Computed values

r2SCAN, quasi-harmonic to first order run on cubic LaYAl4 in F-43m finished: r²SCAN orientation-averaged coefficient of linear thermal expansion at 300 K = 11.45 ppm/°C, average linear thermal expansion coefficient from 300 to 1000 K calculated with r2SCAN = 12.2 ppm/°C, average Grüneisen parameter at 300 K (r2SCAN) = 1.41, r2SCAN thermal pressure coefficient at 300 K = 2.57 MPa/K
r2SCAN, quasi-harmonic to first order run on orthorhombic Sc3AlSi2 in Cmcm finished: r²SCAN orientation-averaged coefficient of linear thermal expansion at 300 K = 9.5 ppm/°C, average linear thermal expansion coefficient from 300 to 1000 K calculated with r2SCAN = 10.5 ppm/°C, average Grüneisen parameter at 300 K (r2SCAN) = 1.348, r2SCAN thermal pressure coefficient at 300 K = 2.63 MPa/K
r2SCAN, quasi-harmonic to first order run on monoclinic BaCuN in C2/c finished: r²SCAN orientation-averaged coefficient of linear thermal expansion at 300 K = 12.1 ppm/°C, average linear thermal expansion coefficient from 300 to 1000 K calculated with r2SCAN = 12.87 ppm/°C, average Grüneisen parameter at 300 K (r2SCAN) = 1.17, r2SCAN thermal pressure coefficient at 300 K = 2.06 MPa/K
r2SCAN, quasi-harmonic to first order run on tetragonal Cu3SbSe4 in I-42m finished: r²SCAN orientation-averaged coefficient of linear thermal expansion at 300 K = 11.0 ppm/°C, average linear thermal expansion coefficient from 300 to 1000 K calculated with r2SCAN = 11.8 ppm/°C, average Grüneisen parameter at 300 K (r2SCAN) = 1.19, r2SCAN thermal pressure coefficient at 300 K = 2.10 MPa/K; vs experiment: linear thermal expansion coefficient = 12.4 10⁻⁶/K (300 K)
r2SCAN, quasi-harmonic to first order run on Ta2GaC MAX phase in P63/mmc finished: r²SCAN orientation-averaged coefficient of linear thermal expansion at 300 K = 6.8 ppm/°C, average linear thermal expansion coefficient from 300 to 1000 K calculated with r2SCAN = 7.66 ppm/°C, average Grüneisen parameter at 300 K (r2SCAN) = 1.71, r2SCAN thermal pressure coefficient at 300 K = 4.22 MPa/K
r2SCAN, quasi-harmonic to first order run on hexagonal cadmium sulphide in P63mc finished: r²SCAN orientation-averaged coefficient of linear thermal expansion at 300 K = 3.9 ppm/°C, average linear thermal expansion coefficient from 300 to 1000 K calculated with r2SCAN = 4.6 ppm/°C, average Grüneisen parameter at 300 K (r2SCAN) = 0.47, r2SCAN thermal pressure coefficient at 300 K = 0.70 MPa/K; vs experiment: CdS (hexagonal, P63mc): linear thermal expansion coefficient = 4 10⁻⁶/K (300 K); CdS (wurtzite, P63mc): Grüneisen parameter = -0.8 (low-temperature limit, from thermal expansion)
r2SCAN, quasi-harmonic to first order run on MgPd2 in Pnma finished: r²SCAN orientation-averaged coefficient of linear thermal expansion at 300 K = 13.7 ppm/°C, average linear thermal expansion coefficient from 300 to 1000 K calculated with r2SCAN = 14.4 ppm/°C, average Grüneisen parameter at 300 K (r2SCAN) = 2.00, r2SCAN thermal pressure coefficient at 300 K = 5.10 MPa/K
r2SCAN+rVV10, quasi-harmonic to first order run on Mg2ZnS3 in Cmc21 finished: r²SCAN orientation-averaged coefficient of linear thermal expansion at 300 K = 5.4 ppm/°C, average linear thermal expansion coefficient from 300 to 1000 K calculated with r2SCAN = 6.5 ppm/°C, average Grüneisen parameter at 300 K (r2SCAN) = 0.63, r2SCAN thermal pressure coefficient at 300 K = 1.07 MPa/K
r2SCAN, quasi-harmonic to first order run on hexagonal Nb5Ge3B in P63/mcm finished: r²SCAN orientation-averaged coefficient of linear thermal expansion at 300 K = 7.5 ppm/°C, average linear thermal expansion coefficient from 300 to 1000 K calculated with r2SCAN = 8.1 ppm/°C, average Grüneisen parameter at 300 K (r2SCAN) = 1.80, r2SCAN thermal pressure coefficient at 300 K = 4.38 MPa/K
r2SCAN, quasi-harmonic to first order run on Sc4Se3S in R-3m finished: r²SCAN orientation-averaged coefficient of linear thermal expansion at 300 K = 13.0 ppm/°C, average linear thermal expansion coefficient from 300 to 1000 K calculated with r2SCAN = 13.8 ppm/°C, average Grüneisen parameter at 300 K (r2SCAN) = 1.74, r2SCAN thermal pressure coefficient at 300 K = 3.46 MPa/K
r2SCAN, quasi-harmonic to first order run on MnP-type palladium monosilicide finished: r²SCAN orientation-averaged coefficient of linear thermal expansion at 300 K = 10.2 ppm/°C, average linear thermal expansion coefficient from 300 to 1000 K calculated with r2SCAN = 10.9 ppm/°C, average Grüneisen parameter at 300 K (r2SCAN) = 1.89, r2SCAN thermal pressure coefficient at 300 K = 4.83 MPa/K; vs experiment: linear thermal expansion coefficient = 16 10⁻⁶/K
r2SCAN, quasi-harmonic to first order run on orthorhombic TmTa2N4 in Cmcm finished: r²SCAN orientation-averaged coefficient of linear thermal expansion at 300 K = 7.3 ppm/°C, average linear thermal expansion coefficient from 300 to 1000 K calculated with r2SCAN = 8.48 ppm/°C, average Grüneisen parameter at 300 K (r2SCAN) = 2.15, r2SCAN thermal pressure coefficient at 300 K = 5.90 MPa/K
r2SCAN, quasi-harmonic to first order run on monoclinic Cu2NiSnO4 in P2/m finished: r²SCAN orientation-averaged coefficient of linear thermal expansion at 300 K = 5.7 ppm/°C, average linear thermal expansion coefficient from 300 to 1000 K calculated with r2SCAN = 7.1 ppm/°C, average Grüneisen parameter at 300 K (r2SCAN) = 0.86, r2SCAN thermal pressure coefficient at 300 K = 2.31 MPa/K
r2SCAN, quasi-harmonic to first order run on rhombohedral CoNi in R-3m finished: r²SCAN orientation-averaged coefficient of linear thermal expansion at 300 K = 12.2 ppm/°C, average linear thermal expansion coefficient from 300 to 1000 K calculated with r2SCAN = 13.1 ppm/°C, average Grüneisen parameter at 300 K (r2SCAN) = 2.13, r2SCAN thermal pressure coefficient at 300 K = 7.87 MPa/K
r2SCAN, quasi-harmonic to first order run on Ti4GaC3 MAX phase finished: r²SCAN orientation-averaged coefficient of linear thermal expansion at 300 K = 6.6 ppm/°C, average linear thermal expansion coefficient from 300 to 1000 K calculated with r2SCAN = 7.89 ppm/°C, average Grüneisen parameter at 300 K (r2SCAN) = 1.38, r2SCAN thermal pressure coefficient at 300 K = 3.56 MPa/K
r2SCAN, quasi-harmonic to first order run on tetragonal CuInSnSe4 in I-4 finished: r²SCAN orientation-averaged coefficient of linear thermal expansion at 300 K = 10.6 ppm/°C, average linear thermal expansion coefficient from 300 to 1000 K calculated with r2SCAN = 10.9 ppm/°C, average Grüneisen parameter at 300 K (r2SCAN) = 0.71, r2SCAN thermal pressure coefficient at 300 K = 1.03 MPa/K